First-principles data

According to ωB97M-V//ωB97X-D3(BJ), the electron-induced loss of a singly charged bromine cation from gas-phase GaF<sub>2</sub>Br leaving neutral GaF<sub>2</sub> and 2 free electrons (remark: not checked against measurements) has a thermochemical threshold energy at 0 K of 15.17 eV.

At the ωB97M-V//ωB97X-D3(BJ) level, the gas-phase ion-pair formation e⁻ + AlH3(OMe2) → AlH3⁻ + Me2O⁺ + e⁻ (remark: not checked against measurements) shows a thermochemical threshold energy at 0 K of 10.44 eV.

At the r2SCAN-D4//ωB97X-D3(BJ) level, the gas-phase dissociative electron attachment e⁻ + AsH2(SMe) → AsH(SMe)⁻ + H (remark: not checked against measurements) shows a thermochemical threshold energy at 0 K of 1.48 eV.

At the ωB97M-V//ωB97X-D3(BJ) level, electron-impact dissociative attachment of AsHBr<sub>2</sub> gas forming AsHBr and Br⁻ (remark: not checked against measurements) shows a thermochemical threshold energy at 0 K of -0.74 eV.